Calculated properties

formula  space group  case  theory  remark  result  measured
C$_5$H$_8$O$_3$S$_2$  P2$_1$/c, no. 14  P = 1 GPa  r2SCAN+D3(BJ)  -  calculated smallest direct gap 3.185 eV  -
ZrV2Se4  Cm  -  HSE06  -  calculated smallest direct gap 0.778 eV; largest spin moment on one atom 2.505 μB  -
RbSr$_2$BiO$_5$  Immm, no. 71  -  LAK  -  calculated smallest direct gap 1.776 eV  -
K3AlF6  Fm-3m  -  GW (G₀W₀@r2SCAN)  -  calculated smallest direct gap 10.57 eV  -
CBr2Se4  Pna21  -0.75% uniaxial strain along [010]  HSE06+D3  -  calculated smallest direct gap 2.642 eV; energy relative to the unstrained cell 0.012 meV/atom; uniaxial stress, positive in tension -0.028 GPa  -
AgCNS  C2/c  -1.5% uniaxial strain along [100]  GW (G₀W₀@r2SCAN)  -  calculated smallest direct gap 4.148 eV  -
RbYbSe2  R-3m  -  CAM-B3LYP  4f levels left out  calculated smallest direct gap 6.291 eV  -
Be$_2$Cd$_3$SSe$_4$  I$\bar{4}$m2, no. 119  +1.5% (001) biaxial strain  r²SCAN  -  calculated smallest direct gap 1.548 eV  -
C$_2$N$_2$  Pbca, no. 61  +2% (001) biaxial strain  rev-vdW-DF2  -  calculated smallest direct gap 4.414 eV  -
Mn$_2$GeSe$_4$  I$\bar{4}$2m, no. 121  -2.4% uniaxial deformation along [001], cell otherwise fixed  HSE06  -  calculated smallest direct gap 2.360 eV; largest spin moment on one atom 4.310 μB  -
Ba$_2$La$_2$O$_5$  P2$_1$/c, no. 14  +1.5% (001) biaxial strain  HSE06  -  calculated smallest direct gap 5.290 eV  -
AgGaS$_2$  P3m1, no. 156  uniaxially strained by -3% along [11$\bar{2}$0]  GW (G₀W₀@HSE06)  -  calculated smallest direct gap 1.954 eV  unstrained AgGaS2 (I-42d): band gap 2.76 eV (298 K)
Mg$_2$Al$_3$GaTe$_8$  C2, no. 5  -  PBEsol0  -  calculated smallest direct gap 3.283 eV  -
In$_4$AlP$_4$Sb  Imm2, no. 44  -  MGGAC  -  calculated smallest direct gap 1.349 eV  -
CaGa$_4$O$_7$  C2/c, no. 15  uniaxially strained by +0.5% along [010]  GLLB-SC  -  calculated smallest direct gap 5.329 eV  -
Pb3CdTe4  R-3m  +1.2% biaxial strain in the (0001) plane  HSE12+SOC  -  calculated smallest direct gap 0.578 eV  -